First-principles data

## kesterite Ag2ZnSiS4, temperature: 300, mass of: S, mass: 127.6
Boltzmann equation in r2SCAN+rVV10, with S's mass set to 127.6 results
r2SCAN Boltzmann-transport lattice thermal conductivity κ_lat at room temperature, averaged over x, y and z, with the mass of one element artificially changed: 0.66 W/(m K)
largest principal value of the r2SCAN BTE lattice thermal conductivity tensor at room temperature with the mass of one element artificially altered: 0.73 W/(m K)
smallest principal component of the lattice thermal conductivity tensor at room temperature from the Boltzmann transport equation with r²SCAN and a modified mass for one element: 0.53 W/(m K)
lattice thermal conductivity anisotropy κ_max/κ_min at room temperature with one element's mass changed (BTE, r2SCAN): 1.38
mean phonon thermal conductivity of the isotopically pure crystal at room temperature from the Boltzmann transport equation in r2SCAN, with the mass of one element altered: 0.68 W/(m K)
mean relative phonon linewidth at room temperature (BTE, r2SCAN, one element's mass changed): 5.04 %

## NaSnP (P63mc), temperature: 300, grain: 20, mass of: Na, mass: 2.0
Boltzmann equation in r2SCAN+rVV10, with Na's mass set to 2 results
r2SCAN Boltzmann-transport lattice thermal conductivity κ_lat at room temperature, averaged over x, y and z, with the mass of one element artificially changed: 6.49 W/(m K)
largest principal value of the r2SCAN BTE lattice thermal conductivity tensor at room temperature with the mass of one element artificially altered: 8.38 W/(m K)
smallest principal component of the lattice thermal conductivity tensor at room temperature from the Boltzmann transport equation with r²SCAN and a modified mass for one element: 2.71 W/(m K)
lattice thermal conductivity anisotropy κ_max/κ_min at room temperature with one element's mass changed (BTE, r2SCAN): 3.09
mean phonon thermal conductivity of the isotopically pure crystal at room temperature from the Boltzmann transport equation in r2SCAN, with the mass of one element altered: 6.93 W/(m K)
mean relative phonon linewidth at room temperature (BTE, r2SCAN, one element's mass changed): 3.13 %

## MgCdBe2Se4 (I-42m, tetragonal), temperature: 300, mass of: Be, mass: 65.4
Boltzmann equation in r2SCAN+rVV10, with Be's mass set to 65.4 results
r2SCAN Boltzmann-transport lattice thermal conductivity κ_lat at room temperature, averaged over x, y and z, with the mass of one element artificially changed: 7.92 W/(m K)
largest principal value of the r2SCAN BTE lattice thermal conductivity tensor at room temperature with the mass of one element artificially altered: 8.60 W/(m K)
smallest principal component of the lattice thermal conductivity tensor at room temperature from the Boltzmann transport equation with r²SCAN and a modified mass for one element: 6.58 W/(m K)
lattice thermal conductivity anisotropy κ_max/κ_min at room temperature with one element's mass changed (BTE, r2SCAN): 1.31
mean phonon thermal conductivity of the isotopically pure crystal at room temperature from the Boltzmann transport equation in r2SCAN, with the mass of one element altered: 8.18 W/(m K)
mean relative phonon linewidth at room temperature (BTE, r2SCAN, one element's mass changed): 0.81 %

## Ga2BiP (I-42d, tetragonal), temperature: 300, mass of: Bi, mass: 70.0
Boltzmann equation in r2SCAN+rVV10, with Bi's mass set to 70 results
r2SCAN Boltzmann-transport lattice thermal conductivity κ_lat at room temperature, averaged over x, y and z, with the mass of one element artificially changed: 19.80 W/(m K)
largest principal value of the r2SCAN BTE lattice thermal conductivity tensor at room temperature with the mass of one element artificially altered: 20.22 W/(m K)
smallest principal component of the lattice thermal conductivity tensor at room temperature from the Boltzmann transport equation with r²SCAN and a modified mass for one element: 18.95 W/(m K)
lattice thermal conductivity anisotropy κ_max/κ_min at room temperature with one element's mass changed (BTE, r2SCAN): 1.07
mean phonon thermal conductivity of the isotopically pure crystal at room temperature from the Boltzmann transport equation in r2SCAN, with the mass of one element altered: 20.13 W/(m K)
mean relative phonon linewidth at room temperature (BTE, r2SCAN, one element's mass changed): 0.80 %

## Cu2HgSiSeS3 (Cm), temperature: 300, mass of: Hg, mass: 24.3
Boltzmann equation in r2SCAN, with Hg's mass set to 24.3 results
r2SCAN Boltzmann-transport lattice thermal conductivity κ_lat at room temperature, averaged over x, y and z, with the mass of one element artificially changed: 2.37 W/(m K)
largest principal value of the r2SCAN BTE lattice thermal conductivity tensor at room temperature with the mass of one element artificially altered: 2.76 W/(m K)
smallest principal component of the lattice thermal conductivity tensor at room temperature from the Boltzmann transport equation with r²SCAN and a modified mass for one element: 1.69 W/(m K)
lattice thermal conductivity anisotropy κ_max/κ_min at room temperature with one element's mass changed (BTE, r2SCAN): 1.63
mean phonon thermal conductivity of the isotopically pure crystal at room temperature from the Boltzmann transport equation in r2SCAN, with the mass of one element altered: 2.39 W/(m K)
mean relative phonon linewidth at room temperature (BTE, r2SCAN, one element's mass changed): 4.43 %

## chalcopyrite BeSiAs2, temperature: 300, mass of: Si, mass: 72.6
Boltzmann equation in r2SCAN+rVV10, with Si's mass set to 72.6 results
r2SCAN Boltzmann-transport lattice thermal conductivity κ_lat at room temperature, averaged over x, y and z, with the mass of one element artificially changed: 60.48 W/(m K)
largest principal value of the r2SCAN BTE lattice thermal conductivity tensor at room temperature with the mass of one element artificially altered: 60.95 W/(m K)
smallest principal component of the lattice thermal conductivity tensor at room temperature from the Boltzmann transport equation with r²SCAN and a modified mass for one element: 59.53 W/(m K)
lattice thermal conductivity anisotropy κ_max/κ_min at room temperature with one element's mass changed (BTE, r2SCAN): 1.02
mean phonon thermal conductivity of the isotopically pure crystal at room temperature from the Boltzmann transport equation in r2SCAN, with the mass of one element altered: 61.68 W/(m K)
mean relative phonon linewidth at room temperature (BTE, r2SCAN, one element's mass changed): 0.25 %

## K3Ta3O6(BO3)2 (P-62m), temperature: 300, mass of: K, mass: 4.0
Boltzmann equation in r2SCAN, with K's mass set to 4 results
r2SCAN Boltzmann-transport lattice thermal conductivity κ_lat at room temperature, averaged over x, y and z, with the mass of one element artificially changed: 2.81 W/(m K)
largest principal value of the r2SCAN BTE lattice thermal conductivity tensor at room temperature with the mass of one element artificially altered: 5.53 W/(m K)
smallest principal component of the lattice thermal conductivity tensor at room temperature from the Boltzmann transport equation with r²SCAN and a modified mass for one element: 1.45 W/(m K)
lattice thermal conductivity anisotropy κ_max/κ_min at room temperature with one element's mass changed (BTE, r2SCAN): 3.82
mean phonon thermal conductivity of the isotopically pure crystal at room temperature from the Boltzmann transport equation in r2SCAN, with the mass of one element altered: 2.82 W/(m K)
mean relative phonon linewidth at room temperature (BTE, r2SCAN, one element's mass changed): 6.80 %

## Mg2InAsN4 (Pmn2_1, orthorhombic), temperature: 300, mass of: As, mass: 31.0
Boltzmann equation in r2SCAN, with As's mass set to 31 results
r2SCAN Boltzmann-transport lattice thermal conductivity κ_lat at room temperature, averaged over x, y and z, with the mass of one element artificially changed: 35.19 W/(m K)
largest principal value of the r2SCAN BTE lattice thermal conductivity tensor at room temperature with the mass of one element artificially altered: 37.94 W/(m K)
smallest principal component of the lattice thermal conductivity tensor at room temperature from the Boltzmann transport equation with r²SCAN and a modified mass for one element: 30.00 W/(m K)
lattice thermal conductivity anisotropy κ_max/κ_min at room temperature with one element's mass changed (BTE, r2SCAN): 1.26
mean phonon thermal conductivity of the isotopically pure crystal at room temperature from the Boltzmann transport equation in r2SCAN, with the mass of one element altered: 35.95 W/(m K)
mean relative phonon linewidth at room temperature (BTE, r2SCAN, one element's mass changed): 0.50 %

## La2Sn2O7 (Fd-3m, cubic), temperature: 300, mass of: La, mass: 175.0
Boltzmann equation in r2SCAN, with La's mass set to 175 results
r2SCAN Boltzmann-transport lattice thermal conductivity κ_lat at room temperature, averaged over x, y and z, with the mass of one element artificially changed: 7.00 W/(m K)
largest principal value of the r2SCAN BTE lattice thermal conductivity tensor at room temperature with the mass of one element artificially altered: 7.00 W/(m K)
smallest principal component of the lattice thermal conductivity tensor at room temperature from the Boltzmann transport equation with r²SCAN and a modified mass for one element: 7.00 W/(m K)
lattice thermal conductivity anisotropy κ_max/κ_min at room temperature with one element's mass changed (BTE, r2SCAN): 1.00
mean phonon thermal conductivity of the isotopically pure crystal at room temperature from the Boltzmann transport equation in r2SCAN, with the mass of one element altered: 7.02 W/(m K)
mean relative phonon linewidth at room temperature (BTE, r2SCAN, one element's mass changed): 2.00 %

## ZnBeO2 (I-42d, tetragonal), temperature: 300, mass of: Be, mass: 24.3
Boltzmann equation in r2SCAN, with Be's mass set to 24.3 results
r2SCAN Boltzmann-transport lattice thermal conductivity κ_lat at room temperature, averaged over x, y and z, with the mass of one element artificially changed: 25.97 W/(m K)
largest principal value of the r2SCAN BTE lattice thermal conductivity tensor at room temperature with the mass of one element artificially altered: 27.94 W/(m K)
smallest principal component of the lattice thermal conductivity tensor at room temperature from the Boltzmann transport equation with r²SCAN and a modified mass for one element: 22.03 W/(m K)
lattice thermal conductivity anisotropy κ_max/κ_min at room temperature with one element's mass changed (BTE, r2SCAN): 1.27
mean phonon thermal conductivity of the isotopically pure crystal at room temperature from the Boltzmann transport equation in r2SCAN, with the mass of one element altered: 27.32 W/(m K)
mean relative phonon linewidth at room temperature (BTE, r2SCAN, one element's mass changed): 0.90 %

## Sr3TaAs3O (Pnma, orthorhombic), temperature: 300, mass of: Sr, mass: 137.3
Boltzmann equation in r2SCAN+rVV10, with Sr's mass set to 137.3 results
r2SCAN Boltzmann-transport lattice thermal conductivity κ_lat at room temperature, averaged over x, y and z, with the mass of one element artificially changed: 3.05 W/(m K)
largest principal value of the r2SCAN BTE lattice thermal conductivity tensor at room temperature with the mass of one element artificially altered: 3.67 W/(m K)
smallest principal component of the lattice thermal conductivity tensor at room temperature from the Boltzmann transport equation with r²SCAN and a modified mass for one element: 2.09 W/(m K)
lattice thermal conductivity anisotropy κ_max/κ_min at room temperature with one element's mass changed (BTE, r2SCAN): 1.76
mean phonon thermal conductivity of the isotopically pure crystal at room temperature from the Boltzmann transport equation in r2SCAN, with the mass of one element altered: 3.08 W/(m K)
mean relative phonon linewidth at room temperature (BTE, r2SCAN, one element's mass changed): 1.15 %

## Mg2Si2AsP3 (C2, monoclinic), temperature: 300, mass of: As, mass: 207.0
Boltzmann equation in r2SCAN, with As's mass set to 207 results
r2SCAN Boltzmann-transport lattice thermal conductivity κ_lat at room temperature, averaged over x, y and z, with the mass of one element artificially changed: 14.08 W/(m K)
largest principal value of the r2SCAN BTE lattice thermal conductivity tensor at room temperature with the mass of one element artificially altered: 15.96 W/(m K)
smallest principal component of the lattice thermal conductivity tensor at room temperature from the Boltzmann transport equation with r²SCAN and a modified mass for one element: 12.75 W/(m K)
lattice thermal conductivity anisotropy κ_max/κ_min at room temperature with one element's mass changed (BTE, r2SCAN): 1.25
mean phonon thermal conductivity of the isotopically pure crystal at room temperature from the Boltzmann transport equation in r2SCAN, with the mass of one element altered: 14.24 W/(m K)
mean relative phonon linewidth at room temperature (BTE, r2SCAN, one element's mass changed): 0.67 %

## Mn5CrO8 (C2/m, monoclinic), temperature: 300, mass of: O, mass: 55.0
Boltzmann equation in r2SCAN, with O's mass set to 55 results
remark: without scattering by spins
r2SCAN Boltzmann-transport lattice thermal conductivity κ_lat at room temperature, averaged over x, y and z, with the mass of one element artificially changed: 8.60 W/(m K)
largest principal value of the r2SCAN BTE lattice thermal conductivity tensor at room temperature with the mass of one element artificially altered: 9.67 W/(m K)
smallest principal component of the lattice thermal conductivity tensor at room temperature from the Boltzmann transport equation with r²SCAN and a modified mass for one element: 7.38 W/(m K)
lattice thermal conductivity anisotropy κ_max/κ_min at room temperature with one element's mass changed (BTE, r2SCAN): 1.31
mean phonon thermal conductivity of the isotopically pure crystal at room temperature from the Boltzmann transport equation in r2SCAN, with the mass of one element altered: 8.61 W/(m K)
lattice thermal conductivity along the a axis at room temperature from the Boltzmann transport equation in r2SCAN with the atomic mass of one element changed: 8.56 W/(m K)

## Y2CuSe (R-3m, rhombohedral), temperature: 300, mass of: Cu, mass: 197.0
Boltzmann equation in r2SCAN+rVV10, with Cu's mass set to 197 results
remark: without scattering by electrons or spins; metallic, and in good metals electrons carry most of the heat; the lattice part leaves out scattering by electrons, so may be too high
r2SCAN Boltzmann-transport lattice thermal conductivity κ_lat at room temperature, averaged over x, y and z, with the mass of one element artificially changed: 3.12 W/(m K)
largest principal value of the r2SCAN BTE lattice thermal conductivity tensor at room temperature with the mass of one element artificially altered: 3.74 W/(m K)
smallest principal component of the lattice thermal conductivity tensor at room temperature from the Boltzmann transport equation with r²SCAN and a modified mass for one element: 2.81 W/(m K)
lattice thermal conductivity anisotropy κ_max/κ_min at room temperature with one element's mass changed (BTE, r2SCAN): 1.33
mean phonon thermal conductivity of the isotopically pure crystal at room temperature from the Boltzmann transport equation in r2SCAN, with the mass of one element altered: 3.18 W/(m K)
lattice thermal conductivity along the a axis at room temperature from the Boltzmann transport equation in r2SCAN with the atomic mass of one element changed: 2.81 W/(m K)

## NaGd4S5 (I4/m, tetragonal), temperature: 300, mass of: S, mass: 128.0
Boltzmann equation in r2SCAN, with S's mass set to 128 results
remark: without scattering by electrons or spins; metallic, and in good metals electrons carry most of the heat; the lattice part leaves out scattering by electrons, so may be too high
r2SCAN Boltzmann-transport lattice thermal conductivity κ_lat at room temperature, averaged over x, y and z, with the mass of one element artificially changed: 13.67 W/(m K)
largest principal value of the r2SCAN BTE lattice thermal conductivity tensor at room temperature with the mass of one element artificially altered: 17.43 W/(m K)
smallest principal component of the lattice thermal conductivity tensor at room temperature from the Boltzmann transport equation with r²SCAN and a modified mass for one element: 11.79 W/(m K)
lattice thermal conductivity anisotropy κ_max/κ_min at room temperature with one element's mass changed (BTE, r2SCAN): 1.48
mean phonon thermal conductivity of the isotopically pure crystal at room temperature from the Boltzmann transport equation in r2SCAN, with the mass of one element altered: 14.03 W/(m K)
lattice thermal conductivity along the a axis at room temperature from the Boltzmann transport equation in r2SCAN with the atomic mass of one element changed: 11.79 W/(m K)

## CuHg2AlS4 (I-4, tetragonal), temperature: 300, mass of: Hg, mass: 65.4
Boltzmann equation in r2SCAN, with Hg's mass set to 65.4 results
r2SCAN Boltzmann-transport lattice thermal conductivity κ_lat at room temperature, averaged over x, y and z, with the mass of one element artificially changed: 1.53 W/(m K)
largest principal value of the r2SCAN BTE lattice thermal conductivity tensor at room temperature with the mass of one element artificially altered: 1.71 W/(m K)
smallest principal component of the lattice thermal conductivity tensor at room temperature from the Boltzmann transport equation with r²SCAN and a modified mass for one element: 1.44 W/(m K)
lattice thermal conductivity anisotropy κ_max/κ_min at room temperature with one element's mass changed (BTE, r2SCAN): 1.19
mean phonon thermal conductivity of the isotopically pure crystal at room temperature from the Boltzmann transport equation in r2SCAN, with the mass of one element altered: 1.53 W/(m K)
mean relative phonon linewidth at room temperature (BTE, r2SCAN, one element's mass changed): 5.20 %

## Ba2GeP2 (P2_1/c, monoclinic), temperature: 300, mass of: Ge, mass: 300.0
Boltzmann equation in r2SCAN+rVV10, with Ge's mass set to 300 results
r2SCAN Boltzmann-transport lattice thermal conductivity κ_lat at room temperature, averaged over x, y and z, with the mass of one element artificially changed: 1.78 W/(m K)
largest principal value of the r2SCAN BTE lattice thermal conductivity tensor at room temperature with the mass of one element artificially altered: 2.10 W/(m K)
smallest principal component of the lattice thermal conductivity tensor at room temperature from the Boltzmann transport equation with r²SCAN and a modified mass for one element: 1.58 W/(m K)
lattice thermal conductivity anisotropy κ_max/κ_min at room temperature with one element's mass changed (BTE, r2SCAN): 1.33
mean phonon thermal conductivity of the isotopically pure crystal at room temperature from the Boltzmann transport equation in r2SCAN, with the mass of one element altered: 1.83 W/(m K)
mean relative phonon linewidth at room temperature (BTE, r2SCAN, one element's mass changed): 1.25 %

## Mg2InN (P6_3/mmc, hexagonal), temperature: 300, mass of: In, mass: 300.0
Boltzmann equation in r2SCAN, with In's mass set to 300 results
remark: without scattering by electrons; metallic, and in good metals electrons carry most of the heat; the lattice part leaves out scattering by electrons, so may be too high
r2SCAN Boltzmann-transport lattice thermal conductivity κ_lat at room temperature, averaged over x, y and z, with the mass of one element artificially changed: 7.17 W/(m K)
largest principal value of the r2SCAN BTE lattice thermal conductivity tensor at room temperature with the mass of one element artificially altered: 9.80 W/(m K)
smallest principal component of the lattice thermal conductivity tensor at room temperature from the Boltzmann transport equation with r²SCAN and a modified mass for one element: 1.92 W/(m K)
lattice thermal conductivity anisotropy κ_max/κ_min at room temperature with one element's mass changed (BTE, r2SCAN): 5.09
mean phonon thermal conductivity of the isotopically pure crystal at room temperature from the Boltzmann transport equation in r2SCAN, with the mass of one element altered: 7.58 W/(m K)
lattice thermal conductivity along the a axis at room temperature from the Boltzmann transport equation in r2SCAN with the atomic mass of one element changed: 9.80 W/(m K)

## Mg3ZnSe4 (P-43m, cubic), temperature: 300, mass of: Se, mass: 32.0
Boltzmann equation in r2SCAN, with Se's mass set to 32 results
r2SCAN Boltzmann-transport lattice thermal conductivity κ_lat at room temperature, averaged over x, y and z, with the mass of one element artificially changed: 13.21 W/(m K)
largest principal value of the r2SCAN BTE lattice thermal conductivity tensor at room temperature with the mass of one element artificially altered: 13.21 W/(m K)
smallest principal component of the lattice thermal conductivity tensor at room temperature from the Boltzmann transport equation with r²SCAN and a modified mass for one element: 13.21 W/(m K)
lattice thermal conductivity anisotropy κ_max/κ_min at room temperature with one element's mass changed (BTE, r2SCAN): 1.00
mean phonon thermal conductivity of the isotopically pure crystal at room temperature from the Boltzmann transport equation in r2SCAN, with the mass of one element altered: 13.89 W/(m K)
mean relative phonon linewidth at room temperature (BTE, r2SCAN, one element's mass changed): 0.96 %

## Mg2TaN3 (Cmc21), temperature: 300, mass of: Ta, mass: 24.3
Boltzmann equation in r2SCAN+rVV10, with Ta's mass set to 24.3 results
r2SCAN Boltzmann-transport lattice thermal conductivity κ_lat at room temperature, averaged over x, y and z, with the mass of one element artificially changed: 50.55 W/(m K)
largest principal value of the r2SCAN BTE lattice thermal conductivity tensor at room temperature with the mass of one element artificially altered: 58.90 W/(m K)
smallest principal component of the lattice thermal conductivity tensor at room temperature from the Boltzmann transport equation with r²SCAN and a modified mass for one element: 44.27 W/(m K)
lattice thermal conductivity anisotropy κ_max/κ_min at room temperature with one element's mass changed (BTE, r2SCAN): 1.33
mean phonon thermal conductivity of the isotopically pure crystal at room temperature from the Boltzmann transport equation in r2SCAN, with the mass of one element altered: 53.90 W/(m K)
mean relative phonon linewidth at room temperature (BTE, r2SCAN, one element's mass changed): 0.55 %

## MgCdTe2 (I-42d, tetragonal), temperature: 300, mass of: Cd, mass: 200.6
Boltzmann equation in r2SCAN, with Cd's mass set to 200.6 results
r2SCAN Boltzmann-transport lattice thermal conductivity κ_lat at room temperature, averaged over x, y and z, with the mass of one element artificially changed: 3.42 W/(m K)
largest principal value of the r2SCAN BTE lattice thermal conductivity tensor at room temperature with the mass of one element artificially altered: 3.45 W/(m K)
smallest principal component of the lattice thermal conductivity tensor at room temperature from the Boltzmann transport equation with r²SCAN and a modified mass for one element: 3.36 W/(m K)
lattice thermal conductivity anisotropy κ_max/κ_min at room temperature with one element's mass changed (BTE, r2SCAN): 1.03
mean phonon thermal conductivity of the isotopically pure crystal at room temperature from the Boltzmann transport equation in r2SCAN, with the mass of one element altered: 3.48 W/(m K)
mean relative phonon linewidth at room temperature (BTE, r2SCAN, one element's mass changed): 1.36 %

## MgCd2Se3 (Imm2), temperature: 300, mass of: Cd, mass: 200.6
Boltzmann equation in r2SCAN+rVV10, with Cd's mass set to 200.6 results
r2SCAN Boltzmann-transport lattice thermal conductivity κ_lat at room temperature, averaged over x, y and z, with the mass of one element artificially changed: 4.04 W/(m K)
largest principal value of the r2SCAN BTE lattice thermal conductivity tensor at room temperature with the mass of one element artificially altered: 4.75 W/(m K)
smallest principal component of the lattice thermal conductivity tensor at room temperature from the Boltzmann transport equation with r²SCAN and a modified mass for one element: 3.31 W/(m K)
lattice thermal conductivity anisotropy κ_max/κ_min at room temperature with one element's mass changed (BTE, r2SCAN): 1.43
mean phonon thermal conductivity of the isotopically pure crystal at room temperature from the Boltzmann transport equation in r2SCAN, with the mass of one element altered: 4.12 W/(m K)
mean relative phonon linewidth at room temperature (BTE, r2SCAN, one element's mass changed): 1.82 %

## Ho2O2S (P-3m1), temperature: 300, mass of: Ho, mass: 91.2
Boltzmann equation in r2SCAN+rVV10, with Ho's mass set to 91.2 results
r2SCAN Boltzmann-transport lattice thermal conductivity κ_lat at room temperature, averaged over x, y and z, with the mass of one element artificially changed: 19.08 W/(m K)
largest principal value of the r2SCAN BTE lattice thermal conductivity tensor at room temperature with the mass of one element artificially altered: 21.22 W/(m K)
smallest principal component of the lattice thermal conductivity tensor at room temperature from the Boltzmann transport equation with r²SCAN and a modified mass for one element: 14.81 W/(m K)
lattice thermal conductivity anisotropy κ_max/κ_min at room temperature with one element's mass changed (BTE, r2SCAN): 1.43
mean phonon thermal conductivity of the isotopically pure crystal at room temperature from the Boltzmann transport equation in r2SCAN, with the mass of one element altered: 19.15 W/(m K)
mean relative phonon linewidth at room temperature (BTE, r2SCAN, one element's mass changed): 1.00 %

## CsK2SnTe3 (P2_1/c, monoclinic), temperature: 300, mass of: Cs, mass: 39.1
Boltzmann equation in r2SCAN+rVV10, with Cs's mass set to 39.1 results
r2SCAN Boltzmann-transport lattice thermal conductivity κ_lat at room temperature, averaged over x, y and z, with the mass of one element artificially changed: 0.24 W/(m K)
largest principal value of the r2SCAN BTE lattice thermal conductivity tensor at room temperature with the mass of one element artificially altered: 0.28 W/(m K)
smallest principal component of the lattice thermal conductivity tensor at room temperature from the Boltzmann transport equation with r²SCAN and a modified mass for one element: 0.22 W/(m K)
lattice thermal conductivity anisotropy κ_max/κ_min at room temperature with one element's mass changed (BTE, r2SCAN): 1.27
mean phonon thermal conductivity of the isotopically pure crystal at room temperature from the Boltzmann transport equation in r2SCAN, with the mass of one element altered: 0.25 W/(m K)
mean relative phonon linewidth at room temperature (BTE, r2SCAN, one element's mass changed): 7.50 %